Calculated properties

Within r2SCAN, Cr3Ni in No. 223 (biaxially strained by -1% in the (001) plane) is found to have a density of states within about 0.2 eV of the Fermi energy of 1.368 states/eV per atom, an E_strain of 3.820 meV/atom and a mean biaxial stress (tension positive) of -5.693 GPa.
FeSi2 in No. 191 was studied in optB88-vdW, where its density of states within about 0.2 eV of the Fermi energy equals 0.571 states/eV per atom, its average Fermi velocity equals 4.876 10⁵ m/s, its near-EF spin polarization equals -25.81 % and its largest single-site spin moment (m_max) equals 2.300 μB.
La4N4NiPd in No. 65 (biaxially strained by +2.4% in the (001) plane) was studied in r2SCAN (remark: doubtful: the average over energy may be far from the value at the Fermi level itself, and can even change the other way), where its density of states within about 0.2 eV of the Fermi energy equals 0.161 states/eV per atom.
ordered Ge2.5Si0.5C2 in No. 44 was studied in BLYP, where its density of states within about 0.2 eV of the Fermi energy equals 0.236 states/eV per atom.
ZrGe in Pnma was studied in HSE06, where its density of states within about 0.2 eV of the Fermi energy equals 0.171 states/eV per atom.
Ta3W in Immm was studied in MGGAC, where its density of states within about 0.2 eV of the Fermi energy equals 0.860 states/eV per atom and its average Fermi velocity equals 5.152 10⁵ m/s.
CoIr2Zr4 in No. 166 (biaxially strained by -2% in the (0001) plane) was studied in PBEsol, where its density of states within about 0.2 eV of the Fermi energy equals 0.719 states/eV per atom, its near-EF spin polarization equals 19.52 %, its largest single-site spin moment (m_max) equals 0.823 μB, its E_strain equals 6.823 meV/atom and its mean biaxial stress (tension positive) equals -2.684 GPa.
Within LDA, Pd3PtY4 in No. 123 is found to have a density of states within about 0.2 eV of the Fermi energy of 0.613 states/eV per atom.
CHf3N3Nb in No. 38 was studied in HSE06, where its density of states within about 0.2 eV of the Fermi energy equals 0.252 states/eV per atom, its shear modulus (VRH average) equals 175.6 GPa, its isotropic Young's modulus in the Voigt–Reuss–Hill (VRH) scheme equals 435.8 GPa, its isotropic Poisson ratio (VRH) equals 0.241, its longitudinal sound velocity vl (polycrystalline) equals 6.475 km s⁻¹ and its polycrystalline transverse sound velocity equals 3.782 km s⁻¹.
FeNi5 in No. 189 was studied in HLE17, where its density of states within about 0.2 eV of the Fermi energy equals 0.990 states/eV per atom, its near-EF spin polarization equals -77.13 % and its largest single-site spin moment (m_max) equals 3.058 μB.
PtRu9 in No. 187 (+3.6% [1-100]/[11-20] shear strain) was studied in PBEsol, where its density of states within about 0.2 eV of the Fermi energy equals 0.851 states/eV per atom, its E_strain equals 10.40 meV/atom and its shear stress τ equals 6.932 GPa.
Within PBEsol, Y3RuSn3Ge2 in P-62m is found to have a density of states within about 0.2 eV of the Fermi energy of 0.539 states/eV per atom.
TiMn2Fe5 in I4/mmm (at 2.5 GPa) was studied in r2SCAN (remark: doubtful: it relaxed to a cell whose proportions differ from the given one's by over 8%), where its density of states within about 0.2 eV of the Fermi energy equals 0.757 states/eV per atom, its near-EF spin polarization equals -42.96 %, its largest single-site spin moment (m_max) equals 3.548 μB and its M_orb for the most magnetic atomic species equals 0.047 μB.
Co2FeNi in No. 123 was studied in PBEsol, where its density of states within about 0.2 eV of the Fermi energy equals 0.932 states/eV per atom, its average Fermi velocity equals 3.262 10⁵ m/s, its near-EF spin polarization equals -55.80 %, its largest single-site spin moment (m_max) equals 2.601 μB, its MAE (positive for easy axis) equals 0.016 meV/atom and its Ku equals 0.242 MJ/m³.
CdPb2Te3 in No. 139 was studied in LDA, where its density of states within about 0.2 eV of the Fermi energy equals 0.180 states/eV per atom.
ThSi2-type YSi2 in I41/amd (+3.6% biaxial strain in the (001) plane) was studied in PBEsol, where its density of states within about 0.2 eV of the Fermi energy equals 0.478 states/eV per atom and its mean biaxial stress (tension positive) equals 1.646 GPa.
Within HSE06, PbSn8 in No. 139 (remark: doubtful) is found to have a density of states within about 0.2 eV of the Fermi energy of 0.443 states/eV per atom.
AgIn in No. 191 was studied in SCAN, where its density of states within about 0.2 eV of the Fermi energy equals 0.325 states/eV per atom.
Au2TaSe in R-3m was studied in PBEsol, where its density of states within about 0.2 eV of the Fermi energy equals 0.609 states/eV per atom, its average Fermi velocity equals 3.967 10⁵ m/s, its shear modulus (VRH average) equals 25.69 GPa, its isotropic Young's modulus in the Voigt–Reuss–Hill (VRH) scheme equals 71.83 GPa, its C11 equals 153.6 GPa and its C12 equals 81.08 GPa.
CoFeTaTi in No. 216 (biaxially strained by -1% in the (001) plane) was studied in r2SCAN, where its density of states within about 0.2 eV of the Fermi energy equals 0.604 states/eV per atom, its average Fermi velocity equals 3.370 10⁵ m/s, its near-EF spin polarization equals 61.48 %, its largest single-site spin moment (m_max) equals 1.403 μB, its M_orb for the most magnetic atomic species equals 0.063 μB and its E_strain equals 2.830 meV/atom.
Within optB88-vdW, Ag in No. 229 (+2.4% [001] uniaxial strain) is found to have a density of states within about 0.2 eV of the Fermi energy of 0.278 states/eV per atom and an average Fermi velocity of 13.95 10⁵ m/s.
Fe5Sn in No. 164 was studied in PBEsol, where its density of states within about 0.2 eV of the Fermi energy equals 0.797 states/eV per atom, its near-EF spin polarization equals -24.13 % and its largest single-site spin moment (m_max) equals 2.429 μB.
CaAs in Fm-3m was studied in r²SCAN+D3(BJ), where its density of states within about 0.2 eV of the Fermi energy equals 1.572 states/eV per atom and its average Fermi velocity equals 2.854 10⁵ m/s.
ordered IrGa0.2Al0.8 in No. 123 (+1.5% [110]/[001] shear strain) was studied in HSE06, where its density of states within about 0.2 eV of the Fermi energy equals 0.170 states/eV per atom, its E_strain equals 1.256 meV/atom and its shear stress τ equals 2.001 GPa.